Simulation summary

C on La's site in hexagonal La2O3 (space group P-3m1) (charge +1, on the O site with 4 La at 2.37 to 2.45 Å) was studied in DFT (r2SCAN) (remark: such values missed their lab check), where its O 1s XPS binding energy shift from the pristine host (initial-state approximation, one atom 1.3 Å away from the defect center) equals -0.14 eV, its initial-state O 1s core-level shift (CLS) in binding energy vs. pristine bulk, mean over 3 atoms 2.0 Å from the defect centre equals 1.54 eV, its initial-state O 1s core-level shift (CLS) in binding energy vs. pristine bulk, mean over 3 atoms 3.6 Å from the defect centre equals -0.02 eV, its O 1s XPS binding energy shift from the pristine host (initial-state approximation, one atom 3.8 Å away from the defect center) equals 0.16 eV, its initial-state O 1s core-level shift (CLS) in binding energy vs. pristine bulk, mean over 3 atoms 4.7 Å from the defect centre equals -0.17 eV and its initial-state O 1s core-level shift (CLS) in binding energy vs. pristine bulk, mean over 2 atoms 5.6 Å from the defect centre equals 0.26 eV.